Q: What does r2SCAN give for Al (Fm-3m, #225) (tensile axis ∥ [111], all other σ<sub>ij</sub> = 0) (remark: past the first instability in r2SCAN)?
A: The lowest phonon frequency (over a small supercell's wavevectors without the translations, negative if imaginary, at 17.5% tensile strain) is -0.98 THz and the lowest phonon frequency (over a small supercell's wavevectors without the translations, negative if imaginary, at 20% tensile strain) is -2.39 THz.

Q: What does r2SCAN give for Ir (Fm-3m, #225) (shear plane (001), shear direction [110], remaining stresses zero) (remark: past the first instability in r2SCAN)?
A: The lowest phonon frequency (over a small supercell's wavevectors without the translations, negative if imaginary, at 10.5% shear strain) is -0.65 THz and the lowest phonon frequency (over a small supercell's wavevectors without the translations, negative if imaginary, at 17.5% shear strain) is -3.29 THz.

Task: estimate the r2SCAN result for NiSi (Pnma, #62) (MnP structure with b < a < c, under uniaxial tensile stress in the [011] direction) (remark: the structure may change to another form before the highest stress).
Answer: lowest phonon frequency (over a small supercell's wavevectors without the translations, negative if imaginary, at 18.8% tensile strain) 2.51 THz

Task: estimate the r2SCAN result for TiN (Fm-3m, #225) (tensile axis ∥ [211], all other σ<sub>ij</sub> = 0).
Answer: lowest phonon frequency (over a small supercell's wavevectors without the translations, negative if imaginary, at 12.5% tensile strain) -0.72 THz

Q: What does r2SCAN give for Al2O3 (R-3c) (corundum-type structure, in shear on (11-20) along [1-100], other stresses relaxed)?
A: The lowest phonon frequency (over a small supercell's wavevectors without the translations, negative if imaginary, at 10.5% shear strain) is 6.01 THz and the lowest phonon frequency (over a small supercell's wavevectors without the translations, negative if imaginary, at 14% shear strain) is 5.32 THz.

Task: estimate the r2SCAN result for LiNbO<sub>3</sub> (R3c, #161) (LiNbO<sub>3</sub> prototype, [0001] compression, all other stresses zero) (remark: past the first instability in r2SCAN).
Answer: lowest phonon frequency (over a small supercell's wavevectors without the translations, negative if imaginary, at 18% compressive strain) 3.69 THz, lowest phonon frequency (over a small supercell's wavevectors without the translations, negative if imaginary, at 20% compressive strain) 3.07 THz, lowest phonon frequency (over a small supercell's wavevectors without the translations, negative if imaginary, at 22% compressive strain) 2.19 THz and lowest phonon frequency (over a small supercell's wavevectors without the translations, negative if imaginary, at 28.5% compressive strain) -3.54 THz

Task: estimate the r2SCAN result for MoSi<sub>2</sub> (I4/mmm, #139) (C11b structure, [001] tension at a constant hydrostatic pressure of 4 GPa, other stress components relaxed, stress and strain relative to the hydrostatic state).
Answer: lowest phonon frequency (over a small supercell's wavevectors without the translations, negative if imaginary, at 10% tensile strain) -0.18 THz

Q: What does r2SCAN give for SiO<sub>2</sub> (P3<sub>1</sub>21, #152) (trigonal α-quartz lattice, (11-20)[0001] shear loading, other strains unconstrained) (remark: the indices depend on the axes' setting, which may be turned 180° about c from the usual one)?
A: The lowest phonon frequency (of the zone-centre optical modes, negative if imaginary, at 9.6% shear strain) is 2.01 THz.

Q: What does r2SCAN give for GaAs (F-43m, #216) ([100] tensile test at a constant confining pressure of 8 GPa, other stresses relaxed, stress and strain measured from the hydrostatically compressed state)?
A: The lowest phonon frequency (over a small supercell's wavevectors without the translations, negative if imaginary, at 17.5% tensile strain) is 1.51 THz and the lowest phonon frequency (over a small supercell's wavevectors without the translations, negative if imaginary, at 25% tensile strain) is 1.08 THz.

Task: estimate the r2SCAN result for InP (F-43m) (in tension along [211], other stresses relaxed).
Answer: lowest phonon frequency (over a small supercell's wavevectors without the translations, negative if imaginary, at 17.5% tensile strain) 1.15 THz

Q: What does r2SCAN give for RuAl (Pm-3m) (in tension along [221], other stresses relaxed) (remark: run without spin, though a magnetic state lies lower at the highest stress; past the first instability in r2SCAN)?
A: The lowest phonon frequency (over a small supercell's wavevectors without the translations, negative if imaginary, at 15% tensile strain) is -1.57 THz.

Task: estimate the r2SCAN result for Mo (Im-3m) (in uniaxial strain normal to (100), lateral lattice held) (remark: past the first instability in r2SCAN).
Answer: lowest phonon frequency (over a small supercell's wavevectors without the translations, negative if imaginary, at 12% tensile strain) -0.56 THz and lowest phonon frequency (over a small supercell's wavevectors without the translations, negative if imaginary, at 21% tensile strain) -3.16 THz

Q: What does r2SCAN give for SiC (F-43m, #216) (shear plane (111), shear direction [-1-12], remaining stresses zero)?
A: The lowest phonon frequency (over a small supercell's wavevectors without the translations, negative if imaginary, at 28% shear strain) is 4.74 THz.

Q: What does r2SCAN give for Ru (P63/mmc) (under a constant hydrostatic pressure of 8 GPa, in tension along [2-1-10], other stresses relaxed, stress and strain counted from the hydrostatic state)?
A: The lowest phonon frequency (over a small supercell's wavevectors without the translations, negative if imaginary, at 10% tensile strain) is 1.79 THz.

Task: estimate the r2SCAN result for AlN (P63mc) (wurtzite structure, in tension along [0001], other stresses relaxed).
Answer: lowest phonon frequency (over a small supercell's wavevectors without the translations, negative if imaginary, at 15% tensile strain) 4.68 THz

Task: estimate the r2SCAN result for ZrN (Fm-3m, #225) (tensile axis ∥ [100], all other σ<sub>ij</sub> = 0) (remark: past the first instability in r2SCAN).
Answer: lowest phonon frequency (over a small supercell's wavevectors without the translations, negative if imaginary, at 10% tensile strain) -1.82 THz

Q: What does r2SCAN give for Cu (Fm-3m, #225) (tensile axis ∥ [100], all other σ<sub>ij</sub> = 0)?
A: The lowest phonon frequency (over a small supercell's wavevectors without the translations, negative if imaginary, at 5% tensile strain) is 2.92 THz and the lowest phonon frequency (over a small supercell's wavevectors without the translations, negative if imaginary, at 7.5% tensile strain) is 2.55 THz.

Task: estimate the r2SCAN result for TaN (P-6m2, #187) (WC-type phase, uniaxially strained normal to (0001), no Poisson relaxation).
Answer: lowest phonon frequency (over a small supercell's wavevectors without the translations, negative if imaginary, at 12% tensile strain) 2.40 THz

Q: What does r2SCAN give for Ge (Fd-3m, #227) (shear plane (110), shear direction [1-10], remaining stresses zero)?
A: The lowest phonon frequency (over a small supercell's wavevectors without the translations, negative if imaginary, at 24.5% shear strain) is 1.92 THz.

Q: What does r2SCAN give for WSi<sub>2</sub> (I4/mmm, #139) (C11b phase, pure shear stress on the (110) plane in the [1-11] direction)?
A: The lowest phonon frequency (over a small supercell's wavevectors without the translations, negative if imaginary, at 21% shear strain) is 0.32 THz.

Q: What does r2SCAN give for Rh (Fm-3m, #225) (compression ∥ [111], all other σ<sub>ij</sub> = 0) (remark: run without spin, though a magnetic state lies lower at the highest stress; past the first instability in r2SCAN)?
A: The lowest phonon frequency (over a small supercell's wavevectors without the translations, negative if imaginary, at 12% compressive strain) is -2.41 THz and the lowest phonon frequency (over a small supercell's wavevectors without the translations, negative if imaginary, at 14% compressive strain) is -4.62 THz.

Q: What does r2SCAN give for Ga<sub>2</sub>O<sub>3</sub> (C2/m, #12) (prototype: β-Ga2O3, cell: b < c < a, beta = 104°, compression ∥ [100], other σ<sub>ij</sub> = 0)?
A: The lowest phonon frequency (over a small supercell's wavevectors without the translations, negative if imaginary, at 8% compressive strain) is 3.30 THz.